Compound, Symmetry, Case, Functional, Remark, Result
gaseous Mg(O2CH), -, name: (formato)magnesium, binary-encounter-Bethe (BEB) theory on G0W0 levels//ωB97X-D3(BJ), not checked against measurements, electron energy at the peak of the ionisation cross section 74 eV
amorphous Ga2O3, -, "O atom (bonded to 3 Ga; 2.89 Å from the defect) at an O vacancy holding one H (charge -1; as H on metal; the missing O was bonded to 3 Ga; nearest metals Ga at 1.9 Å, Ga at 1.9 Å, Ga at 2.0 Å, Ga at 2.6 Å and Ga at 3.2 Å)", r2SCAN, "not checked against measurements; a learned potential made the glass; metals trap two of the electrons; without the cell's charged background, about 0.2 eV higher per unit of positive charge; with the core hole its sign may differ", "O 1s binding energy shift in the initial-state approximation, relative to the O mean in the pristine film 0.09 eV; O 1s binding energy shift without final-state effects, relative to the same atom in the absence of the defect -0.24 eV"
CuCl2(001), -, "reaction Cu* + PF3(g) → Cu(PF3)* at a top Cu atom (originally bonded to 4 Cl), 1.67 nm² cell", rev-vdW-DF2//r²SCAN+rVV10, not checked against measurements; a lower magnetic state may exist; a state may be metastable; its electronic state is in doubt, reaction energy of the ligand's uptake 0.41 eV
"fluorinated monoclinic HfO2(001), with 7.6 bridging F per nm²", -, "surface Hf atom (bonded to 4 O and 2 F, and to C of the adsorbate; 1.1 Å below the adsorbate-free surface's top heavy atom) beside intact adsorbed SiMe3(NHSiMe3), coverage 0.95 per nm²", PBEsol ΔSCF on r²SCAN+rVV10 geometries, "its lab check passed, but had no case like this; one of several forms of this termination; the surface is metastable, as it has a lower form; its calibration, in a metal, may not carry over; less sure, as electrons probably drifted into a level that the hole pulls down; less sure for a transition metal in a compound", "Hf 4f7/2 core-level binding energy (CLBE, from the surface's pre-adsorption vacuum level, aligned to one measured peak) 22.25 eV"
theta-Al₂O₃, -, "Hᵢ–Ga_{Al}, C1-symmetric defect with net charge +1", HSE06 at r²SCAN's lattice, -, "shortest defect bond length d_H-O from a single-k-point calculation in the 100-site supercell 1.077 Å; H···O distance from the defect's H to the nearest acceptor it faces (100-site supercell, single k-point) 1.345 Å"
bare GaN(10-10), -, "surface N atom (bonded to 3 Ga, and to Hf of the adsorbate; 0.1 Å below the adsorbate-free surface's top heavy atom; one of 2 alike) beside intact adsorbed HfCl4, coverage 1.01 per nm²", r²SCAN ΔSCF on r²SCAN+rVV10 geometries, "its lab check passed, but had no case like this", "N 1s core-level binding energy (CLBE, from the surface's pre-adsorption vacuum level, aligned to one measured peak) 401.76 eV; N 1s core-level shift with respect to the substrate line -0.03 eV; N 1s CLS in the initial-state approximation, relative to the substrate peak -0.10 eV; N 1s XPS shift due to final-state effects, measured from the substrate's own peak 0.07 eV"
clean Al(111), -, "reaction GaMe3 → GaMe2* + Me* (dissociative adsorption), surface supercell of 1.10 nm²", transition-state theory on RPBE//r²SCAN+rVV10, r2SCAN+rVV10 missed its lab check on barriers, "base-10 logarithm of the per-site rate (s⁻¹, per free site) of barrier crossing from the gas at 1 Torr and 300 °C -3.9; base-10 logarithm of the per-site rate (s⁻¹, per free site) of barrier crossing from the gas at 1 Torr and 400 °C -3.2"
"H abstraction step Rh(N,N′-dimethylacetamidinate)(CO)₂* → Rh(CH₃NC(CH₃)NCH₂)(CO)₂* + H* on rhodium(111) at an O precoverage of 10.2 nm⁻²", -, "1.57 nm² cell, Me-amd: N,N'-dimethylacetamidinate", harmonic transition-state theory on r²SCAN+rVV10//rev-vdW-DF2, "the same calculation in rev-vdW-DF2 missed its lab check on clean surfaces' barriers; any barrier to entering the layer is left out; the slab's lower magnetic state isn't used; may be too fast, as any rise to the separated fragments isn't counted", "log10 of the probability of reaction per impinging gas molecule at 300 °C, provided the layer does not block it 0.0"
Al(CH₃)₃F_ads + WF₅_ads → Al(CH₃)₂F_ads + W(CH₃)F₅_ads over W(110), -, -, optB88-vdW//rev-vdW-DF2, this method puts whole depositions too far uphill; a pose with a barely broken bond is lower; a bond is so stretched that an adsorbate may be little more than its pieces, "reaction energy E_rxn, non-interacting separate adsorbates 0.37 eV"
bilayer of GaSe-type In2SSe (S-In-In-Se from the bottom) in AbbA CbbC stacking, -, "site order: bottom to top, uppercase = anion", optB86b-vdW, not checked against measurements, electrostatic potential difference (vacuum above minus vacuum below) 404.4 mV; interlayer shear mode frequency in the rigid-layer approximation 14.9 1/cm; rigid-layer breathing mode frequency 23.6 1/cm
aqueous-phase ligand exchange [Pd(C₃H₂O₄)(H₂O)₂] + C₃H₂O₄²⁻ → [Pd(C₃H₂O₄)₂]²⁻ + 2 H₂O, -, "ligand, in any protonation state: malonate", DLPNO-CCSD(T)/CBS//B3LYP-D4 plus ωB97M-V/SMD solvation with no outer waters, the same calculation in ωB97M-V/SMD missed its lab check; the method's mean absolute error on like measurements is 9.5 log units, log K for binding at 25 °C 16.2
α-cristobalite SiO₂(101) with a single-silanol density of 4.9 nm⁻², -, "band of the Si-O stretch of OH bonded to Hf and Si (one mode per cell) at the reacting site before the step O-HfCl3* + H → O-HfCl2* + HCl (earlier: HfCl4 binds at O-H and loses Cl as HCl), simulation cell of 1.6 nm²", r²SCAN+rVV10, "not checked against measurements; less sure, as it couples to atoms that were held", per-cell infrared absorption intensity for light polarized normal to the surface 37 km/mol
amorphous Ga-Zn-O with Ga:Zn = 1:1, -, "10 O atoms (those within 4 Å of the defect) at an O vacancy (charge +2; the missing O was bonded to 2 Ga and 1 Zn; nearest metals Ga at 2.7 Å, Ga at 3.2 Å, Ga at 3.3 Å, Zn at 3.4 Å and Ga at 3.5 Å)", r2SCAN, "not checked against measurements; a learned potential made the glass; includes a lasting rearrangement of the glass; without the cell's charged background, about 0.2 eV higher per unit of positive charge", initial-state contribution to the mean oxygen 1s binding-energy shift from the same atoms in the absence of the defect -0.02 eV
C, "Fd3̄m, cubic", "O_{C}–Mg_{C}, charge 0, spin 1, about Cs symmetry, nucleus: C with 4 C at 1.53 to 1.55 Å, 6.13 Å from the atom with the most spin, mean of 2 alike", PBEsol on HSE06 geometries, the ground state is unsure, ¹³C isotropic hyperfine parameter a_iso 10.2 MHz; axial component b of the carbon-13 hyperfine tensor (A∥ = a + 2b) 2.11 MHz; net spin within the atom's Voronoi cell 0.031 electrons
3C-SiC, "F4̄3m, cubic", "Zn_{Si} defect, 3C polytype, charge -1, spin 1/2, about C3v symmetry, nucleus: Si with 4 C at 1.86 to 1.90 Å, 1.86 Å from the atom with the most spin, mean of 3 alike", HSE06, -, net spin within the atom's Voronoi cell 0.004 electrons; site-projected net spin of s character (PAW sphere) -0.003 electrons; atomic p spin population ρ_p (PAW sphere) -0.006 electrons; d-orbital spin population in the atom's PAW sphere 0.009 electrons
Mo, "Im3̄m, cubic", "substitutional-interstitial W-C pair (W on the Mo site), cell with 108 lattice sites, defect–defect distance 2.18 Å, 4 bridging host atoms, C 5-fold coordinated to Mo", r2SCAN, -, relaxation volume change ΔV_rel on pairing -0.1 Å3; maximum displacement d_max of the host atoms 0.37 Å; QTAIM atomic charge q(W) 0.12 e; shortest tungsten-molybdenum distance 2.75 Å; displacement of W from the ideal lattice site 0.06 Å; QTAIM atomic charge q(C) -1.51 e
clean Co(0001), -, "reaction OMe* → O* + CH3* (ligand's decomposition on a metal; following MeOH → OMe* + H), surface supercell of 0.84 nm²", rev-vdW-DF2//r²SCAN+rVV10, not checked against measurements, activation energy 1.37 eV; reverse barrier 1.68 eV
β-Si₃N₄, "P6₃/m, hexagonal", "P_{Si}–Mg_{Si}, charge +1, spin 1, about C1 symmetry, nucleus: Si with 4 N at 1.71 to 1.74 Å, 4.57 Å from the atom with the most spin", HSE06, the isotropic part lacks core polarization, smallest-magnitude principal value of the ²⁹Si hyperfine tensor 11.9 MHz; middle principal silicon-29 HFC value by magnitude 12.1 MHz; ²⁹Si A-tensor eigenvalue of greatest magnitude 12.7 MHz
H interstitial near where SiO₂ meets the (11̄00) face of GaN, -, "1.3 Å into GaN off interface 2, relaxed to 1 N bond(s) at charge +1 and to 3 Ga bond(s) at charge -1", HSE06, "one site in one model; a metastable level; the H stays a proton, with its electrons on the stack's own atoms; this method missed its lab check", vertical CTL from q = 0 to q = +1 with respect to the GaN VBM 1.74 eV; lattice relaxation energy following the vertical 0 → +1 transition 1.37 eV; configuration-coordinate difference ΔQ between the +1 and 0 charge states 4.8 amu^½ Å
"ZrO₂ + 6.25 at.% Lu (cation basis), orthorhombic Pbca, antipolar, with 1.56% of O sites empty to balance the dopant charge", -, "epitaxially strained to the (001) plane of the polar phase at -2% biaxial strain, in its own lowest-energy orientation, single Zr₃₀Lu₂O₆₃ SQS", HSE06 on r²SCAN+rVV10 geometries, not checked against measurements, theoretical band-gap energy (counting any defect levels) 4.94 eV
amorphous-phase Zr₂Al₂O₇, -, "reaction Zr-O + H2 → Zr-H + H-O of one molecule with one Zr-O bond, for one 2.12 Å bond chosen for a low-energy transition state, attacked Zr bonded to 6 O, leaving O bonded to 2 Al and 1 Zr at 108° and 130° to that bond", r²SCAN+rVV10, this method missed its lab check on reaction energies; a learned potential made the glass; other bonds change too; the search is unsure in glasses with a metal; the attacked bond doesn't fully break, "Δ_rE relative to the infinitely separated molecule and glass, negative if exoergic 1.11 eV"
AlN(0001) slab with a mixed top termination of 75% Al–OH and 25% Al–H₂O, -, "surface O atom (bonded to H and Al, and to Hf of the adsorbate; donating an H bond to O; 0.1 Å above the adsorbate-free surface's top heavy atom) beside intact adsorbed Hf(NMe2)4, surface coverage 1.00 nm⁻²", r²SCAN+rVV10, "the slab has an unscreened polarization field; the surface is metastable, as it has a lower form; at best metastable, as a reacted form is lower", O–H bond length 1.00 Å; O–Al bond length 1.80 Å; d(O–Hf_ads) 2.41 Å; donated H-bond length (H···O) 1.71 Å
surface step Al(N(CH₃)₂)(Cp)* → Al(Cp)* + N(CH₃)₂* on the Al-terminated NiAl(100) surface, -, -, harmonic transition-state theory on RPBE//rev-vdW-DF2, "an adsorbate's ring lies on the surface, and has nearly left its metal", "log10 k_f(200 °C) in s⁻¹ 2.0; log10 k_f(300 °C) in s⁻¹ 3.9; log10 k_f(400 °C) in s⁻¹ 5.3; log10 of the reverse rate constant in s⁻¹ at 300 °C, per site at unit coverages 3.2"
a 3-atom Sn cluster on monolayer WS2, -, unreacted with the surface, PBEsol, the same calculation in r2SCAN+rVV10 missed its lab check, E(heaped or upright) − E(flat-lying) 0.18 eV
amorphous Al₂O₃ film on amorphous InGaZn₄O₇, -, Al atom (bonded to 4 O at 1.68 to 1.77 Å; 3.4 Å from the defect's centre; 1.5 Å into the amorphous Al2O3 from the interface) at In on Al's site (charge 0; 0.9 Å into the amorphous Al2O3 from the interface) in a stack, HSE06 ΔSCF, atoms' shifts narrowly missed their lab check; one small model of the interface; the frozen core made Al's shifts 12% off in test molecules, core-level shift (CLS) of Al 2p from its mean binding energy inside the pristine (defect-free) amorphous Al₂O₃ -1.32 eV
amorphous In-Ga-O with In:Ga = 1:1, -, "O atom (bonded to 2 In and 2 Ga at 1.90 to 2.34 Å), defect-free quenched configuration #6", LAK on r²SCAN geometries, such values missed their lab check; a learned potential made the glass, ¹⁷O C_Q 4.29 MHz
pristine p(2×2)-reconstructed Si₀.₅Ge₀.₅(100) slab with tilted dimers after H adsorption at 9.8 per nm², -, "removal of one surface atom as GeH4(g), cell area 1.23 nm²", rev-vdW-DF2//r²SCAN+rVV10, "not checked against measurements; a rebuilt layer, which a real surface needn't reach; an upper bound; one random arrangement of the alloy", "minimum removal energy over the sites sampled, any ligands coming from the surface 2.94 eV"
surface reaction AlF₃_ad → AlF₂_ad + F_ad on Al-terminated Al₃Ta(110) in the presence of 8.6 coadsorbed C per nm², -, A = 1.4 nm², optB88-vdW//rev-vdW-DF2, "the same calculation in rev-vdW-DF2 missed its lab check on clean surfaces' barriers; the layer has a lower arrangement that the search missed; the surface itself rearranges; counts from the reactant's rearranged layer; the top may be too high, as its layer is in a higher form than the reactant's; may include a further rebuilding of the surface; it binds differently on the clean surface", "transition-state energy relative to that on the clean surface, both referenced to the gas phase -0.80 eV"
Ge, -, "Ag_{Ge} defect, at the measured lattice, charge -2, spin 1/2, about Cs symmetry, nucleus: Ge with 4 Ge at 2.44 to 2.45 Å, 3.99 Å from the atom with the most spin, mean of 3 alike", DD-PBE0 on HSE06 geometries, probably depends on the cell's size; sensitive to the k-mesh; the isotropic part lacks core polarization, a_iso(⁷³Ge) -6.15 MHz; anisotropic ⁷³Ge hyperfine coupling constant b (A∥ = a + 2b) -1.19 MHz
HCl-induced Ti–N bond rupture in the oxidized titanium nitride surface model TiF₃-NHTi(OH)₃ under aqueous conditions, -, "3 additional explicit water molecules, 1 M preassociated etchant, incoming ligand binds to the metal first", ωB97M-V/SMD//B3LYP-D4, "this method missed its lab check; the metal has fewer neighbors than in many solids, so may react far more easily than its film; the metal may hold too few waters; ωB97M-V's barriers on metals are below measured ones; forms with a further bridge, which can be much lower, were left out", "ΔG‡ at 25 °C (maximum rise in G from the reactants or any prior minimum) 38.0 kJ mol⁻¹; log₁₀(k_TST/s⁻¹) per bond (25 °C, [preassociated etchant] = 1 M) 6.1"
"P21/c polymorph of ZrO₂ with an overall cation-site Al occupancy of 12.5%, a compensating O-site vacancy fraction of 3.12% and the dopants ordered to fill contiguous cation planes one at a time, perpendicular to the polar polymorph's c axis", -, "no applied stress or strain, modeled with a Zr₂₈Al₄O₆₂ cell", HSE06, not checked against measurements; the monoclinic phase is strongly distorted, theoretical band-gap energy (counting any defect levels) 5.51 eV
reaction SiN(CH3)2* → N(CH3)2* + Si* on Ru/Si-terminated CsCl-type RuSi(110) precovered with 14.4 Si per nm², -, A = 0.97 nm², harmonic transition-state theory on r²SCAN+rVV10//rev-vdW-DF2, the same calculation in rev-vdW-DF2 missed its lab check on clean surfaces' barriers; the surface itself rearranges, log10 k_f(200 °C) in s⁻¹ 2.1; log10 k_f(300 °C) in s⁻¹ 3.9; log10 k_f(400 °C) in s⁻¹ 5.2